Simulation summary

At the hybrid DFT (HSE06) level, W2MoCo3 (Pmm2) (-2.4% biaxial strain in the (010) plane) (remark: doubtful: the k-mesh, or the interpolation on it, may be too coarse) shows an electronic DOS in a window of about ±0.2 eV centered on the Fermi energy of 0.618 states/eV per atom. At the DFT (LDA) level, C8H9NOS (P-1) (pressurized to 3 GPa) shows a directionally averaged hole effective mass (harmonic mean) of 2.220 m₀.